Computed values

Crystal & System & Functional & Remark & Result \\
\hline
Cl interstitial in amorphous InGaZnO$_4$ & at a site where it rests at charge -1 as a chloride ion, with Cl bonded to In at 2.57 Å, In at 2.81 Å, In at 2.93 Å, Fermi level at the conduction band minimum, against ½Cl2 & r2SCAN & a learned potential made the glass; not checked against measurements; one site in one model; includes a lasting rearrangement of the glass & E^f (q = -1) -1.25 eV \\
MnI(CO)$_3$⁺ + CO + 2e⁻ channel in electron ionization of gas-phase MnI(CO)$_4$ & - & PBE0-D3(BJ)//ωB97X-D3(BJ) & not checked against measurements & 0 K thermochemical threshold energy 8.39 eV \\